MACE-MPA-0 (machine-learned potential) run on (10-10)-oriented ordered Si0.5Ge0.5 surface (#166), H-terminated 6.9 Å slab finished: excess energy per unit surface area vs. the bulk and free H2 molecules = 0.311 J/m2
DFT (PBEsol) run on (110)-oriented Ge surface (#206), H-terminated 4.9 Å slab finished: excess energy per unit surface area vs. the bulk and free H2 molecules = 0.373 J/m2